Simulation summary

When the surface reaction CH$_3$C_ads → CH$_3$_ads + C$_{ads}$ over Mo(321) is calculated with RPBE//rev-vdW-DF2 (remark: not checked against measurements), the reaction energy at infinite separation of the adsorbed species is -0.34 eV.
When the reaction [CHO2]* + Ru(EtCp)2 → EtCp* + [CHO2]Ru(EtCp) (Ru(EtCp)2 = bis(ethylcyclopentadienyl)ruthenium) at a full inhibitor layer of HCOOH (bound by HCOOH + OH* → CHO2* + H2O; 4.1 per nm²), less one molecule per cell, on amorphous SiO2 with 4.1 OH per nm² (1.45 nm² cell) is calculated with ωB97M-V//r²SCAN+rVV10 (remark: not checked against measurements; from a constrained structure, not a true saddle; one patch of a glass that a learned potential made; the constraint may raise the top; the slab has a lower form), the transition-state energy relative to the separated reactants is 2.81 eV and the activation barrier relative to the adsorbed state is 3.76 eV.